Compound; Symmetry; System; Functional; Energy of formation [eV/atom]; experimental value
hexagonal NiPt2; P63/mmc, no. 194; -; r²SCAN; -0.06; -
hexagonal Cu2O3Si; P63/m, no. 176; -; r²SCAN; -1.60; -
trigonal titanium ditelluride; P-31c, no. 163; -; r²SCAN+rVV10; -0.81; TiTe2 (P-3m1): formation enthalpy = -50.9 kcal/mol
rhombohedral Pd3Zn23; R3m, no. 160; -; r²SCAN; -0.17; -
Ag15In8Ga8MoTe16Se16; P2; -; r²SCAN+rVV10; -0.36; -
tetragonal CaCoGe; P4/nmm, no. 129; without spin polarization; r²SCAN; -0.40; -
cubic Li3NbS4; P-43m, no. 215; -; r²SCAN; -1.31; -
monoclinic Au4Cs2Cu6Na10Pt13; C2/m, no. 12; -; r²SCAN; -0.31; -
tetragonal Al4Au2Ti3; I4/mmm, no. 139; -; r²SCAN; -0.39; -
hexagonal AgCuGa2O4; P-6m2, no. 187; -; r²SCAN; -1.46; -
cubic dicalcium nitride; Pa-3, no. 205; -; r²SCAN+rVV10; -0.58; -
tetragonal CdNa2SnTe4; I-4, no. 82; -; r²SCAN+rVV10; -0.61; -
rhombohedral F2Te3Th2; R3m, no. 160; -; r²SCAN; -2.49; -
trigonal AsBi8C20In9Pb3Ti8Zr28; P3m1, no. 156; -; r²SCAN; -0.73; -
triclinic GdI4K; P-1, no. 2; -; r²SCAN; -1.62; -
tetragonal tricopper antimonide; P4/nmm, no. 129; -; r²SCAN; 0.08; Cu3Sb (phase not stated): formation enthalpy = -2.5 kcal/mol (298 K)
hexagonal ThZr2; P6/mmm, no. 191; -; r²SCAN+rVV10; 0.13; -
Cu3Zr8N12; R-3m; -; r²SCAN; -1.34; -
tetragonal NiPt5V2; P4/mmm, no. 123; -; r²SCAN; -0.49; -
tetragonal dititanium oxide; P42/mnm, no. 136; -; r²SCAN; -1.93; -
trigonal B6Cd2Hf3Ta; P3m1, no. 156; -; r²SCAN; -0.73; -
trigonal PbPd5; P-3m1, no. 164; -; r²SCAN; -0.19; -
rhombohedral Cl13NaPb3Sr3; R3, no. 146; -; r²SCAN; -2.09; -
triclinic CuWO4; P-1; -; HSE; -1.66; formation enthalpy = -1105 kJ/mol (298 K)
RhPt2Hg2Ga2; I4/mmm; -; GGA-PBEsol; -0.37; -
monoclinic Ba4F23Nb3; Cc, no. 9; -; r²SCAN; -3.78; -
tetragonal ClF3Ti; I41/a, no. 88; -; r²SCAN; -3.15; -
tetragonal Cd2MgMnTe4; I-4, no. 82; -; r²SCAN; -0.69; -
chalcopyrite BCuS2; -; -; HSE06+D3; -0.49; -
spinel zinc indate; Fd-3m, no. 227; -; r²SCAN; -1.76; -
cubic N4SiZr2; Fd-3m, no. 227; -; r²SCAN; -1.32; -
rhombohedral CuO2Ru; R-3m, no. 166; -; DFT-LDA; -0.83; -